Computed values

SnMoS2Se2 [P3m1, trigonal] by r²SCAN+rVV10 (remark: doubtful) → D(E) averaged from about 0.2 eV below to about 0.2 eV above E_F 0.199 states/eV per atom
MnZnS2 [P-6m2, hexagonal] by DFT (PBEsol) → D(E) averaged from about 0.2 eV below to about 0.2 eV above E_F 0.237 states/eV per atom, mean Fermi speed 2.212 10⁵ m/s, spin polarisation of the electronic states near the Fermi level 0.40 %, maximum site-projected spin moment 4.256 μB
IrNi3GeSi3 [Pm] by r2SCAN meta-GGA → D(E) averaged from about 0.2 eV below to about 0.2 eV above E_F 0.254 states/eV per atom
Ga3AlN2P2 [Cm], -1.6% uniaxial strain along [010] by DFT (PBEsol) → D(E) averaged from about 0.2 eV below to about 0.2 eV above E_F 0.049 states/eV per atom, energy difference ΔE with respect to the unstrained lattice 2.335 meV per atom, applied uniaxial stress (σ > 0 for tension) -2.921 GPa
NbPt2S2Te4 [P3m1, trigonal], (0001)-plane biaxial strain: +2% by r2SCAN meta-GGA → D(E) averaged from about 0.2 eV below to about 0.2 eV above E_F 0.588 states/eV per atom
TiWC2 [R-3m, rhombohedral], same cell size and shape as ZrWC2 by r2SCAN meta-GGA → D(E) averaged from about 0.2 eV below to about 0.2 eV above E_F 0.354 states/eV per atom, mean Fermi speed 5.294 10⁵ m/s
Sn2Si2CGe3 [Pm, monoclinic] by r²SCAN+rVV10 → D(E) averaged from about 0.2 eV below to about 0.2 eV above E_F 0.026 states/eV per atom
AlB2-type ScB2 [P6/mmm] by DFT-LDA → D(E) averaged from about 0.2 eV below to about 0.2 eV above E_F 0.304 states/eV per atom, mean Fermi speed 6.067 10⁵ m/s